DFT results

orthorhombic Rb$_{2}$BeO$_{2}$ (rubidium beryllium oxide) [Ibam, orthorhombic]
functional: AM05
m$_{e}$*: 0.44 mₑ

tetragonal Fr$_{2}$PI$_{4}$Br [I4mm, tetragonal]
functional: r2SCAN+D3(BJ)-ATM
m$_{e}$*: 0.57 mₑ